Q: What does r²SCAN give for Se substituting for P in Zn2SnSiP4 (space group I-4) (1 in 16)?
A: The ΔE_sub is 0.7 eV.

Task: estimate the HSE06 result for Ru_{Ti} in TiPdGe (space group P31m) (site fraction 1/9).
Answer: ΔE_sub 1.8 eV

Q: What does HSE06 give for Se_{W} (5-fold site) in triclinic La₂W₂O₉ (site fraction 1/4)?
A: The ΔE_sub is 6.1 eV.

Task: estimate the r²SCAN result for Sn substituting for Ga in TiRhPdGa (space group I-4m2) (1 in 8).
Answer: ΔE_sub 0.8 eV

Q: What does MACE-MPA-0 (machine-learned potential) give for Al substituting for Ga in Zr3GaN2 (space group P63/mmc) (1 in 6)?
A: The ΔE_sub is 0.3 eV.

Task: estimate the r²SCAN result for As substituting for N in Ba3Si6N2O12 (space group P-3) (1 in 4) (remark: doubtful: two programs disagree under PBEsol).
Answer: ΔE_sub 5.9 eV

Q: What does LDA give for P_{N} (next to 6 Nb) in ZrNb₃N₄ (space group P-6m2) (site fraction 1/16) (remark: doubtful: it includes the strain energy of another functional's geometry)?
A: The ΔE_sub is 3.6 eV.

Task: estimate the r²SCAN result for Cd substituting for Nb in NbS (space group P-3m1) (1 in 18).
Answer: ΔE_sub 1.9 eV

Task: estimate the PBEsol result for Mn_{Ir} in Mg₄IrPtSn₂ (space group P-6m2) (site fraction 1/4) (remark: doubtful).
Answer: ΔE_sub 2.3 eV

Q: What does rVV10 give for P_{S} (next to 2 Ta and 1 W) in Ta₃WS₆Te₂ (space group P1) (site fraction 1/24)?
A: The ΔE_sub is 2.0 eV.

Q: What does PET-MAD-S 1.6 (machine-learned potential) give for Bi substituting for Se (site 1 of 2) in Cu2HgSnSSe3 (space group Cm) (1 in 12)?
A: The ΔE_sub is 1.4 eV.

Q: What does MACE-MPA-0 (machine-learned potential) give for Fe_{V} (8-fold site) in V₃Ru₅ (space group Pbam) (site fraction 1/12)?
A: The ΔE_sub is 0.9 eV.

Q: What does r²SCAN+rVV10 give for Cr_{Fe} in cubic BaFeO₃ (space group Pm-3m) (site fraction 1/7) (remark: doubtful: it includes the strain energy of another functional's geometry)?
A: The ΔE_sub is -2.3 eV.

Task: estimate the r²SCAN+rVV10+SOC result for Ta_{Zr} (site 2 of 2) in ScHfZr₂ (space group Pnma) (site fraction 1/16) (remark: doubtful: it includes the strain energy of another functional's geometry).
Answer: ΔE_sub 0.6 eV

Q: What does r²SCAN+rVV10 give for Sb_{Sn} (site 2 of 2) in Sn₂PtS₃Se₃ (space group P3m1) (site fraction 1/8) (remark: doubtful: it includes the strain energy of another functional's geometry)?
A: The ΔE_sub is 1.1 eV.

Q: What does LDA give for S_{As} in B₄PAsSb₂ (space group Pmm2) (site fraction 1/8) (remark: doubtful: it includes the strain energy of another functional's geometry)?
A: The ΔE_sub is 0.7 eV.

Q: What does PBEsol give for Ge_{Sn} in Cs₂ZnSnTe₄ (space group I-42m) (site fraction 1/4)?
A: The ΔE_sub is 0.4 eV.

Q: What does optPBE-vdW give for Te_{I} (site 1 of 2) in H₂I₃ (space group Fdd2) (site fraction 1/18) (remark: doubtful: it includes the strain energy of another functional's geometry)?
A: The ΔE_sub is -0.5 eV.

Q: What does HSE06 give for Pb_{Ga} in β-AgGaO₂ (site fraction 1/8) (remark: doubtful: it includes the strain energy of another functional's geometry)?
A: The ΔE_sub is 4.0 eV.

Q: What does r²SCAN give for Hg_{Zn} (site 1 of 2) in InZnBr₃ (space group P1) (site fraction 1/6) (remark: doubtful: it includes the strain energy of another functional's geometry)?
A: The ΔE_sub is 1.6 eV.

Task: estimate the PBEsol result for Pb_{Sn} (site 3 of 3) in Bi₂Sn₃As₆ (space group Cm) (site fraction 1/9).
Answer: ΔE_sub 0.1 eV

Task: estimate the r²SCAN result for Li_{Zn} (site 1 of 4) in Cd₃HgZn₄S₈ (space group Pm) (site fraction 1/8).
Answer: ΔE_sub 0.4 eV

Task: estimate the MACE-MPA-0 (machine-learned potential) result for Fe_{Co} in Ru₃CoAl₄ (space group P4/mmm) (site fraction 1/4).
Answer: ΔE_sub 0.5 eV

Task: estimate the r²SCAN result for S substituting for I in SrHOI (space group P63mc) (1 in 8).
Answer: ΔE_sub 2.3 eV

Task: estimate the HSE06 result for S substituting for As in Zn2Si2P3As (space group C2) (1 in 4) (remark: doubtful: it includes the strain energy of another functional's geometry).
Answer: ΔE_sub 0.7 eV

Task: estimate the r²SCAN result for In_{Al} (site 2 of 5) in Al₅B₂P₂As₅ (space group R3m) (site fraction 1/15).
Answer: ΔE_sub 1.0 eV

Task: estimate the PBEsol result for Ti_{Ga} in LiZn₂GaSe₄ (space group I-42m) (site fraction 1/4).
Answer: ΔE_sub -0.1 eV

Q: What does PET-OMAD-S (machine-learned potential) give for Bi_{Ti} in ZrTiSe₄ (space group P2/m) (site fraction 1/4) (remark: doubtful: it includes the strain energy of another functional's geometry)?
A: The ΔE_sub is 3.0 eV.

Task: estimate the SevenNet-l3i5 (machine-learned potential) result for Zr substituting for Ta (site 2 of 2) in Ti3Ta2NbRu6 (space group P4mm) (1 in 4).
Answer: ΔE_sub -0.5 eV

Task: estimate the AM05 result for Au_{Ag} (next to 2 Ag and 11 Co) in Co₅NiAg₂ (space group Cm) (site fraction 1/6) (remark: doubtful: it includes the strain energy of another functional's geometry).
Answer: ΔE_sub -0.4 eV

Q: What does PET-OMat-S (machine-learned potential) give for Al_{Mg} in MgYIn (space group P31m) (site fraction 1/9)?
A: The ΔE_sub is 0.1 eV.

Task: estimate the PET-OMat-S (machine-learned potential) result for Pb_{In} in Ba₂In₂O₅ (space group C2/m) (site fraction 1/8).
Answer: ΔE_sub 1.7 eV